one Sc atom on a freestanding ML h-BN membrane with a tetra-vacancy (N site and its three nearest-neighbour sites empty)
functional: r2SCAN+rVV10
remark: not checked against measurements; leaving the opening costs more
Eb for penetration through the sheet, from the landing site: 0.00 eV

SiH3 on Si-terminated hexagonal MoSi2(10-11)
functional: rev-vdW-DF2
remark: some starts fell apart, so it may be short-lived
q_ads (Bader): -0.15 e
adsorbate-induced work function change, one adsorbate per 1.07 nm²: -0.21 eV
ω_max of the adsorbate (harmonic): 2131 cm⁻¹

elementary step *C2H4 → *CH2CH + *H over Sc/Si-terminated ScSi(010) (lattice parameters ordered c < a < b)
functional: harmonic transition-state theory on RPBE//rev-vdW-DF2
log10 of the rate constant of the forward reaction in s⁻¹ at 200 °C: 4.0
log10 of the rate constant of the forward reaction in s⁻¹ at 300 °C: 5.6
log10 of the rate constant of the forward reaction in s⁻¹ at 400 °C: 6.7
log10 of the site-normalized backward rate constant in s⁻¹ at unit coverages, 300 °C: 5.4
log10 of the reactive sticking coefficient at 300 °C: -7.5

α-cristobalite SiO2(101) with 4.9 single silanols per nm², etch step (*O)3SiF + H2O(g) → (*O)2SiF(OH) + *OH (H2O breaking the Si-O back bond), 1.63 nm² cell
functional: transition-state theory on ωB97M-V//r2SCAN+rVV10 with a CCSD(T) cluster correction
remark: r2SCAN+rVV10 missed its lab check on barriers; a higher saddle may lie on the way
common logarithm of the reaction frequency per free site in s⁻¹ at 25 °C, gas supplied at 1 Torr: -18.7
common logarithm of the reaction frequency per free site in s⁻¹ at 250 °C, gas supplied at 1 Torr: -9.8
common logarithm of the reaction frequency per free site in s⁻¹ at 600 °C, gas supplied at 1 Torr: -4.9
log10 k_ads→TS (s⁻¹) at 25 °C, adsorbed state as reactant: -17.8
log10 k_ads→TS (s⁻¹) at 250 °C, adsorbed state as reactant: -4.9
log10 k_ads→TS (s⁻¹) at 600 °C, adsorbed state as reactant: 2.0

bare W(100), recoil ejection of W from the surface, kick along the outward normal to the W atom, which has 9 W-W bonds to the surface and is outermost, 0.80 nm² cell at 0 K, one trajectory after a recoil of 8.911 eV
functional: r2SCAN molecular dynamics
magnetic moment from the spin density inside the W's atomic spheres at a simulation time of 17.16 fs: 1.68 μ_B
magnetic moment from the spin density inside the W's atomic spheres at a simulation time of 37.05 fs: 2.96 μ_B
magnetic moment from the spin density inside the W's atomic spheres at a simulation time of 60.09 fs: 3.70 μ_B
magnetic moment from the spin density inside the W's atomic spheres at a simulation time of 82.45 fs: 3.97 μ_B
magnetic moment from the spin density inside the W's atomic spheres at a simulation time of 114.15 fs: 4.18 μ_B
magnetic moment from the spin density inside the W's atomic spheres at a simulation time of 150.06 fs: 4.32 μ_B

the gas-phase dissociative electron attachment e⁻ + SeBr2 → SeBr⁻ + Br
functional: B2GP-PLYP-D3(BJ)//ωB97X-D3(BJ)
remark: not checked against measurements
minimum energy thermochemically required for the reaction at 0 K: -0.44 eV

monoclinic hafnium oxide, Cu at an interstitial site, net spin 1 μB at charge +2 and 0 μB at charge +1
functional: DD-r2SCAN
remark: the host also self-traps holes; such values missed their lab check
vertical emission energy for radiative hole capture at charge state +1: 1.06 eV
vertical photoionisation energy for hole release from charge state +2: 4.54 eV

reaction NbCp(CO)2* → Nb(CO)2* + (Cp)* on Si-terminated NbSi2(10-12)
functional: rev-vdW-DF2
remark: this method missed its lab check; a much lower path may exist; DFT didn't follow the whole path
activation barrier relative to the adsorbed reactant: 2.24 eV

nitrided-SiO2/Si(001), Si dangling bond (backed by three Si, a centre of the Pb family) near the interface, 1.0 Å into the Si from interface 1
functional: HISS
remark: one site in one model; the same calculation in HSE06 failed its lab check
thermodynamic charge-state transition energy (0/-1) from the top of the silicon valence band: 1.38 eV

Al-terminated CsCl-type RhAl(100) with a flat, clean surface, primitive surface cell
functional: r²SCAN
remark: not checked against measurements
electron band-switching probability on reflection: 0.01

gaseous InH2I, name: dihydridoiodoindium
functional: ωB97M-V//ωB97X-D3(BJ)
In 5p component of the MO hosting the attached electron after geometry relaxation of the anion: 54 %
In 5s component of the MO hosting the attached electron after geometry relaxation of the anion: 19 %
H 1s component of the MO hosting the attached electron after geometry relaxation of the anion: 12 %
I 5p component of the MO hosting the attached electron after geometry relaxation of the anion: 9 %
excess-electron orbital weight outside the occupied free-atom shells (relaxed anion): 6 %
r_rms of the extra electron's orbital in the relaxed anion: 2.2 Å

Ni vacancy on Ni-terminated δ-Ni2Si(100), ideal cut, lowest-energy termination
functional: PBEsol + transition-state theory with r2SCAN vibrations
remark: the same calculation in r2SCAN missed its lab check on pure metals' adatoms; a lower path may exist
decimal logarithm of the defect diffusivity in cm²/s for surface migration across [010] at 300 °C: -17.8